{"formula": "CaAgZnSi2", "sg": "I-4m2, no. 119", "case": "substitutional magnesium on the silver site, on 1 of 5 sublattice sites", "xc": "HSE", "substitution energy [eV]": -0.04}